Calculated properties

compound; symmetry; theory; shear modulus (Hill average) [GPa]; Young's modulus (Hill average) [GPa]; highest zone-centre vibration of the computed cell [cm⁻¹]; energy of mixing from CSi7 and GeSi7 in the Pm structure [meV/atom]; Poisson's ratio (Hill average); Vickers hardness (empirical estimate) [GPa]
GeCSi14; Pm; MACE-MPA-0 (machine-learned potential); 45.04; 113.3; 495.6; 25.17; 0.258; 6.802